Calculations on a Nb-on-Hf substitution (next to 4 Se and 2 Te) in ZrHf₃Se₅Te₃ (P1) (1 out of 6) with r2SCAN+D3(BJ) yield a cell length a of 3.796 Å, a b-axis lattice constant of 6.607 Å, a c lattice constant of 13.54 Å, a mean distance between the dopant and its 6 nearest neighbours of 2.708 Å and a per-atom volume change ΔV/V0 of -1.760 %.